Calculated properties

Task: estimate the mBEEF result for RbNaMgSe₂ (I4̄m2, tetragonal).
Answer: formation energy per atom -1.31 eV/atom

Task: estimate the HSE06 result for BeZnGe₂As₄ (I4̄2m, tetragonal) (remark: doubtful: it includes the strain energy of another functional's geometry).
Answer: formation energy per atom -0.23 eV/atom

Task: estimate the PET-OMAD-S (machine-learned potential) result for HfNb4 (R-3m).
Answer: formation energy per atom 0.04 eV/atom

Task: estimate the r2SCAN+rVV10 result for CsNaMoCl₆ (P312, trigonal) (remark: doubtful: it includes the strain energy of another functional's geometry).
Answer: formation energy per atom -1.65 eV/atom